According to GGA-PBEsol, the magnesium cadmium zinc oxide MgCdZn2O4 (I-42m) (remark: doubtful) has a ⟨ε∞⟩ of 5.185 and a direction-averaged n(0) of 2.277. Measurements on bulk ZnS (phase not stated) find a band gap of 3.66 eV (300 K, direct). At the GGA-PBE level, a 9R-zinc sulfide(11-20) slab (5.8 Å thick) shows a theoretical band gap Eg of 2.64 eV. At the GGA-PBE level, Ag substituting for Zn in Mg2ZnS3 (Immm) (1 in 5) shows a cell parameter a of 3.682 Å, a cell length b of 5.234 Å, a lattice parameter c of 11.03 Å, an avg. dopant–NN distance (6 neighbors) of 2.677 Å and a per-atom volume change ΔV/V0 of 1.519 %. According to DFT-LDA, fluorine on the oxygen site (next to 2 Ru and 1 W) in tungsten ruthenium oxide WRuO4 (P-421m) (site fraction 1/16) has a D(E) averaged from about 0.4 eV below to about 0.4 eV above EF of 0.336 states/eV per atom. At the GGA-PBEsol level, a rocksalt cesium fluoride(110) slab (8.4 Å thick) shows an IP of 5.22 eV. At the vdW-DF level, the molybdenum tin sulfide MoSn2S6 (C2/m) shows a D(E) averaged from about 0.2 eV below to about 0.2 eV above EF of 0.455 states/eV per atom, a spin polarisation of the electronic states near the Fermi level of 40.40 % and a maximum local spin moment of 0.647 Bohr magnetons. At the GGA-PBE level, a (010)-oriented surface of yttrium aluminum germanide YAlGe (Cmcm) (5.2 Å thick) (remark: doubtful) shows a D(E) averaged from about 0.2 eV below to about 0.2 eV above EF of 0.390 states/eV per atom. According to DFT-LDA, ordered AlAs0.75Sb0.25 (Cm) has a theoretical band gap Eg of 1.01 eV.